Simulation summary

* AlGeSi3Te in R-3m: HSE06 hybrid DFT least vertical distance from the electrons' band to the next, near its edge, in HSE06, up to 5 eV 0.04 eV
* Cd4OS3 in Pmn21: HSE06 hybrid DFT least vertical distance from the electrons' band to the next, near its edge, in HSE06, up to 5 eV 1.66 eV, mean mass of the heavier carrier in HSE06 1.15 mₑ
* SnZnO2 in Pca21, carriers: electrons: HSE06 hybrid DFT least vertical distance from the electrons' band to the next, near its edge, in HSE06, up to 5 eV 0.06 eV, limited density-of-states mass of the electrons in HSE06 0.73 mₑ
* PdSr2O3 in Immm: HSE06 hybrid DFT least vertical distance from the electrons' band to the next, near its edge, in HSE06, up to 5 eV 2.63 eV, limited density-of-states mass of the electrons in HSE06 0.86 mₑ
* InScSe2 in R-3m, carriers: both: HSE06 hybrid DFT least vertical distance from the electrons' band to the next, near its edge, in HSE06, up to 5 eV 0.18 eV, hole mass in HSE06, in the lightest direction 0.10 mₑ, hole mass in HSE06, in the heaviest direction 0.38 mₑ, assured density-of-states mass of the holes in HSE06 0.24 mₑ, complexity factor of the holes in HSE06 1.3, assured complexity factor of the holes in HSE06 1.3
* Cd5MgCa2BaAsP5 in Cm, carriers: electrons: HSE06 hybrid DFT least vertical distance from the electrons' band to the next, near its edge, in HSE06, up to 5 eV 0.32 eV
* InGeSe in R-3m: HSE06 hybrid DFT least vertical distance from the electrons' band to the next, near its edge, in HSE06, up to 5 eV 0.87 eV, limited density-of-states mass of the electrons in HSE06 0.08 mₑ
* ZnSi2Se in R3m: HSE06 hybrid DFT least vertical distance from the electrons' band to the next, near its edge, in HSE06, up to 5 eV 0.48 eV
* Ga2ZnGeP4 in I-42m: HSE06 hybrid DFT least vertical distance from the electrons' band to the next, near its edge, in HSE06, up to 5 eV 0.15 eV
* Sr4Sb2Se in Cc, carriers: both: HSE06 hybrid DFT least vertical distance from the electrons' band to the next, near its edge, in HSE06, up to 5 eV 0.13 eV, hole mass in HSE06, in the lightest direction 0.28 mₑ, hole mass in HSE06, in the heaviest direction 0.80 mₑ, assured density-of-states mass of the holes in HSE06 0.41 mₑ, complexity factor of the holes in HSE06 0.9, assured complexity factor of the holes in HSE06 0.9
* SiP in P-6c2, carriers: electrons: HSE06 hybrid DFT least vertical distance from the electrons' band to the next, near its edge, in HSE06, up to 5 eV 0.00 eV, limited density-of-states mass of the electrons in HSE06 1.49 mₑ
* Cd2TeS in R3m, carriers: both: HSE06 hybrid DFT least vertical distance from the electrons' band to the next, near its edge, in HSE06, up to 5 eV 2.23 eV, hole mass in HSE06, in the lightest direction 0.21 mₑ, hole mass in HSE06, in the heaviest direction 4.40 mₑ, assured density-of-states mass of the holes in HSE06 0.49 mₑ, complexity factor of the holes in HSE06 1.9, assured complexity factor of the holes in HSE06 1.9
* BiNaSe2 in R-3m: HSE06 hybrid DFT least vertical distance from the electrons' band to the next, near its edge, in HSE06, up to 5 eV 1.72 eV
* TlSbSe2 in C2/c, carriers: both: HSE06 hybrid DFT least vertical distance from the electrons' band to the next, near its edge, in HSE06, up to 5 eV 0.38 eV, hole mass in HSE06, in the lightest direction 0.18 mₑ, hole mass in HSE06, in the heaviest direction 7.79 mₑ, assured density-of-states mass of the holes in HSE06 1.47 mₑ, complexity factor of the holes in HSE06 6.4, assured complexity factor of the holes in HSE06 6.4
* PtGeIrAsS2 in Pc, carriers: electrons: HSE06 hybrid DFT least vertical distance from the electrons' band to the next, near its edge, in HSE06, up to 5 eV 0.06 eV
* RhNbGe in F-43m: HSE06 hybrid DFT least vertical distance from the electrons' band to the next, near its edge, in HSE06, up to 5 eV 0.51 eV